First-principles data

1. Zr2CoNi2PdGe3 (space group Amm2): MGGAC density of states within about 0.4 eV of the Fermi level 0.612 states/eV per atom
2. AuNb2Ti5 (space group #139): GGA-PBEsol density of states within about 0.4 eV of the Fermi level 1.492 states/eV per atom